The reaction O-H* + Hf(MeCp)2Me(OMe) → O-Hf(MeCp)2(OMe)* + CH4 (Hf(MeCp)2Me(OMe) = methoxo(methyl)bis(methylcyclopentadienyl)hafnium) at a full inhibitor layer of ethanol (bound by EtOH + OH* → C2H5O* + H2O; 5.9 per nm²) on OH-terminated amorphous HfO2 (6.7 OH nm⁻²) (in-plane cell area 1.19 nm²) was studied in optB88-vdW//r2SCAN+rVV10 (remark: not checked against measurements; a surface atom is drawn up, over an unknown barrier; one patch of a glass that a learned potential made), where its reaction energy (from the separated reactants to the adsorbed products) equals -0.46 eV and its reaction energy (from the separated reactants to the separated products) equals -0.18 eV.